Compound	Functional	Energy per unit interface area [J m⁻²]
AlGaAs₂(110) with a NiGe overlayer	DFT (r2SCAN)	1.19